At the GGA-PBEsol level, VNbB4 (Pmma, #51) ((2,2) superlattice) shows an electron-phonon coupling constant λ of 0.547 and an electrons' mean free path at 300 K of 6.012 nm.